GGA-PBEsol run on monoclinic hafnium tantalum niobium carbide (HfTa2NbC4) (space group Cm, #8), (001)-plane biaxial strain: -1.5% finished: density of states within about 0.2 eV of the Fermi level = 0.299 states/eV per atom, energy relative to the unstrained cell = 11.65 meV/atom, mean in-plane stress, positive in tension = -11.22 GPa
GGA-PBE run on tetragonal Cu-In-Sn compound Cu6InSn (space group P4/mmm, #123), (001)-plane biaxial strain: -1% finished: density of states within about 0.2 eV of the Fermi level = 0.299 states/eV per atom, mean in-plane stress, positive in tension = -1.527 GPa
LDA run on hafnium niobium sulfide (HfNbS4), 2D form, biaxially strained in plane by -1% finished: density of states within about 0.2 eV of the Fermi level = 0.345 states/eV per atom, energy relative to the unstrained cell = 2.508 meV/atom, mean in-plane stress, positive in tension = -1.162 N/m
r²SCAN run on CuAl4 (space group Ccce), at 2.5 GPa finished: density of states within about 0.2 eV of the Fermi level = 0.293 states/eV per atom
WC run on δ′-NbN (space group P63/mmc, #194) finished: density of states within about 0.2 eV of the Fermi level = 0.206 states/eV per atom, mean Fermi velocity = 4.565 10⁵ m/s
SCAN run on tetragonal Hf-Au compound Hf2Au (space group I4/mmm, #139), (001)-plane biaxial strain: +0.75% finished: density of states within about 0.2 eV of the Fermi level = 0.362 states/eV per atom, mean Fermi velocity = 4.959 10⁵ m/s
GGA-PBEsol run on orthorhombic Ti-Ta compound TiTa (space group Cmmm, #65) finished: density of states within about 0.2 eV of the Fermi level = 1.739 states/eV per atom, mean Fermi velocity = 3.610 10⁵ m/s
LDA run on orthorhombic rhodium iridium oxide (RhIrO4) (space group Cmmm, #65), ε_[001] = -0.8%, uniaxial finished: density of states within about 0.2 eV of the Fermi level = 0.503 states/eV per atom